{"compound": "monoclinic thallium thorium fluoride (TlThF5)", "space_group": "P2_1/m", "method": "r²SCAN", "V/N [Å³/atom]": 17.1}
{"compound": "orthorhombic lutetium nickel germanide (Lu2Ni2Ge)", "space_group": "Immm", "method": "r²SCAN", "rigidity modulus [GPa]": 44, "modulus of elasticity in tension [GPa]": 118}
{"compound": "trigonal lithium neodymium lutetium sulfide (Li3Nd2LuS6)", "space_group": "P-3m1", "method": "r²SCAN", "crystal density [g/cm^3]": 4.40}
{"compound": "α-N2SZr2", "method": "r2SCAN+rVV10", "rigidity modulus [GPa]": 87, "modulus of elasticity in tension [GPa]": 223}
{"compound": "cubic scandium technetium carbide (ScTc3C)", "space_group": "Pm-3m", "method": "r²SCAN", "formation energy from the elements [eV per atom]": -0.11}
{"compound": "monoclinic sodium nickel cobalt oxide (Na3Ni2CoO6)", "space_group": "C2/m", "method": "r²SCAN", "remark": "the magnetic order is undecided", "net magnetic moment μ [μB/atom]": 0.17}
{"compound": "tetragonal strontium calcium chromium oxide (SrCa2CrO5)", "space_group": "I4/mcm", "method": "GGA-PBE", "largest local moment [μB]": 1.36, "volume magnetization μ_0M [T]": 0.00, "energy advantage of parallel spin alignment over the best alternative arrangement [meV per magnetic atom]": -1}
{"compound": "hexagonal potassium iron hydride (KFeH3)", "space_group": "P6_3/mmc", "method": "r²SCAN", "crystal density [g/cm^3]": 2.49, "decomposition energy (negative if stable) [meV atom⁻¹]": 29, "E_coh [eV per atom]": 2.61, "N(E_F) [per eV per atom]": 0.31}
{"compound": "monoclinic lanthanum europium niobium oxide (LaEu2NbO6)", "space_group": "P2_1/c", "method": "r²SCAN", "largest local moment [μB]": 6.62, "volume magnetization μ_0M [T]": 0.00, "energy advantage of parallel spin alignment over the best alternative arrangement [meV per magnetic atom]": -2}
{"compound": "tetragonal Br2F2KV", "space_group": "P4/mmm", "method": "r2SCAN+U+rVV10", "crystal density [g/cm^3]": 3.62, "decomposition energy (negative if stable) [meV atom⁻¹]": 23}
{"compound": "schreibersite (Fe2NiP)", "method": "r²SCAN", "largest local moment [μB]": 2.71, "volume magnetization μ_0M [T]": 1.26, "modulus of the electron spin polarization P(E_F) [%]": 48}
{"compound": "orthorhombic aluminum oxychloride", "space_group": "Pca2_1", "method": "r2SCAN+D4", "vacuum level difference across the freestanding monolayer [eV]": 0.00}
{"compound": "SrHfO3", "space_group": "R-3", "system": "start: r²SCAN", "method": "GW (G0W0 from r2SCAN)", "calculated E_gap [eV]": 6.69, "measured": "SrHfO3 (cubic perovskite, Pm-3m): band gap 6.1 eV"}
{"compound": "orthorhombic lithium orthosilicate", "space_group": "Cmcm", "method": "HSE", "calculated minimum direct band gap [eV]": 7.35, "crystal density [g/cm^3]": 2.48, "decomposition energy (negative if stable) [meV atom⁻¹]": -32, "measured": "Li4SiO4 (P21/m): density 2.39 g/cm³ (298 K)"}
{"compound": "hexagonal GdPdZn intermetallic", "space_group": "P-62m", "method": "GGA-PBE", "formation energy from the elements [eV per atom]": -0.72}
{"compound": "cubic AlNNi3O3", "space_group": "Pm-3m", "method": "r²SCAN", "rigidity modulus [GPa]": 110, "modulus of elasticity in tension [GPa]": 284}